Calculated properties

(1-ethyl-1,4-cyclohexadiene)(ethylbenzene)ruthenium adsorbed on α-cristobalite SiO2(101) with 4.9 single silanols per nm² (1.63 nm² cell) was studied in r2SCAN+rVV10 (remark: not checked against measurements), where its adsorption energy for molecular (undissociated) adsorption, negative if favourable equals -1.02 eV.
Within HSE06-D3(BJ)//r2SCAN+rVV10, tetrakis(dimethylamido)hafnium adsorbed on a full inhibitor layer of aniline (bound by aniline → C6H6N* + H*; 2.7 per nm²) on bare a-Al2O3 (1.11 nm² cell) (remark: not checked against measurements; one patch of a glass that a learned potential made) is found to have an adsorption energy for molecular (undissociated) adsorption, negative if favourable of -1.35 eV.
TiBr4 adsorbed on a full inhibitor layer of (dimethylamino)trimethylsilane (bound by SiMe3(NMe2) → SiC5H14N* + ½ H2; 1.9 per nm²), less one molecule per cell, on bare Ru(0001) (1.57 nm² cell) was studied in optB88-vdW//r2SCAN+rVV10 (remark: not checked against measurements), where its adsorption energy for molecular (undissociated) adsorption, negative if favourable equals -3.80 eV.
Tris(acetylacetonato)rhodium adsorbed on NH2/NH-terminated amorphous Si3N4 (4.3 NH2/nm², 4.3 NH/nm²) (2.33 nm² cell) was studied in rev-vdW-DF2//r2SCAN+rVV10 (remark: not checked against measurements; one patch of a glass that a learned potential made; the slab has a lower form), where its adsorption energy for molecular (undissociated) adsorption, negative if favourable equals -0.93 eV.
Within optB88-vdW//r2SCAN+rVV10, dicarbonyl(cyclopentadienyl)cobalt adsorbed on a-HfO2 slab with 6.7 surface OH per nm² (1.19 nm² cell) (remark: not checked against measurements; one patch of a glass that a learned potential made) is found to have an adsorption energy for molecular (undissociated) adsorption, negative if favourable of -1.04 eV.
Within optB88-vdW//r2SCAN+rVV10, (ethylcyclopentadienyl)(pyrrolyl)ruthenium adsorbed on a full inhibitor layer of butanethiol (bound by BuSH → C4H9S* + ½ H2; 6.1 per nm²) on bare Cu(111) (1.48 nm² cell) (remark: not checked against measurements) is found to have an adsorption energy for molecular (undissociated) adsorption, negative if favourable of -0.57 eV.
Within optB88-vdW//r2SCAN+rVV10, WOCl4 adsorbed on a full inhibitor layer of aniline (bound by aniline → C6H6N* + ½ H2; 4.5 per nm²) on pristine TiN(100) (1.78 nm² cell) (remark: not checked against measurements; the adsorbed precursor is ionized, so this holds only at about one per cell) is found to have an adsorption energy for molecular (undissociated) adsorption, negative if favourable of -1.01 eV.
HfCl4 adsorbed on a full inhibitor layer of octylphosphonic acid (bound by OctPO3H2 → PC8H18O3* + ½ H2; 5.4 per nm²), less one molecule per cell, on clean tungsten (110) surface (1.48 nm² cell) was studied in rev-vdW-DF2//r2SCAN+rVV10 (remark: not checked against measurements; the reference layer relaxed to a lower form), where its adsorption energy for molecular (undissociated) adsorption, negative if favourable equals -0.35 eV.
Within r2SCAN+rVV10, tetrakis(ethylmethylamido)hafnium adsorbed on bare Co(0001) (1.47 nm² cell) is found to have an adsorption energy for molecular (undissociated) adsorption, negative if favourable of -2.61 eV.
Bis(ethylcyclopentadienyl)ruthenium adsorbed on a full inhibitor layer of aniline (bound by aniline → C6H6N* + ½ H2; 3.9 per nm²), less one molecule per cell, on Mo(110), with half a layer of O in threefold hollows (2×1) (1.82 nm² cell) was studied in rev-vdW-DF2//r2SCAN+rVV10 (remark: not checked against measurements), where its adsorption energy for molecular (undissociated) adsorption, negative if favourable equals -0.62 eV.